Calculated properties

Task: estimate the harmonic transition-state theory on RPBE//rev-vdW-DF2 result for the reaction Ru(CH2CHCHCH2)(PhEt)* + O* → Ru(CH2CHCCH2)(PhEt)* + OH* on Ru(10-15) precovered with 5.9 O per nm² (1.69 nm² cell, PhEt: ethylbenzene) (remark: the layer rearranges into a higher form than its reference, and a lower one may exist; the search may have missed a lower arrangement of the layer; may be too fast, as any rise to the separated fragments isn't counted).
Answer: log10 k_fwd (s⁻¹ per site, unit coverages) at 200 °C -5.7, log10 k_fwd (s⁻¹ per site, unit coverages) at 300 °C -2.4 and log10 k_fwd (s⁻¹ per site, unit coverages) at 400 °C -0.1

Task: estimate the harmonic transition-state theory on optB88-vdW//rev-vdW-DF2 result for the reaction cyclo[CH(O)CH2CH2CHCHCH2CH2CH]* + O* → cyclo[CCH(O)CH2CH2CHCHCH2CH2]* + OH* on Rh(100) (remark: the same calculation in rev-vdW-DF2 missed its lab check on barriers).
Answer: log10 k_fwd (s⁻¹ per site, unit coverages) at 200 °C 5.0, log10 k_fwd (s⁻¹ per site, unit coverages) at 300 °C 6.4, log10 k_fwd (s⁻¹ per site, unit coverages) at 400 °C 7.4 and log10 of the reverse rate constant in s⁻¹ at 300 °C, per site at unit coverages 0.6

Q: What does harmonic transition-state theory on optB88-vdW//rev-vdW-DF2 give for the reaction H2O* → OH* + H* on Ir(111) precovered with 1.9 (EtCp) per nm² (1.61 nm² cell) (remark: the same calculation in rev-vdW-DF2 missed its lab check on clean surfaces' barriers)?
A: The log₁₀ of the forward rate constant kf (s⁻¹) at 200 °C is 4.6, the log₁₀ of the forward rate constant kf (s⁻¹) at 300 °C is 5.7, the log₁₀ of the forward rate constant kf (s⁻¹) at 400 °C is 6.5, the log10 of the reverse rate constant in s⁻¹ at 300 °C, per site at unit coverages is 8.5 and the log10 of the probability of reaction per impinging gas molecule at 300 °C, provided the layer does not block it is -4.2.

Task: estimate the harmonic transition-state theory on optB88-vdW//rev-vdW-DF2 result for the reaction AlH3(N(CH3)3)* → AlH3* + N(CH3)3* on Mo(110) precovered with 10.7 O per nm² (1.12 nm² cell) (remark: the same calculation in rev-vdW-DF2 missed its lab check on clean surfaces' barriers; the layer rearranges into a higher form than its reference, and a lower one may exist; an adsorbed state may be short-lived; it may split as it lands; the layer has a lower arrangement that the search missed; only an estimate, as no saddle converged; may be too fast, as any rise to the separated fragments isn't counted; further bonds break past the saddle).
Answer: log₁₀ of the forward rate constant kf (s⁻¹) at 200 °C 2.7, log₁₀ of the forward rate constant kf (s⁻¹) at 300 °C 4.7 and log₁₀ of the forward rate constant kf (s⁻¹) at 400 °C 6.2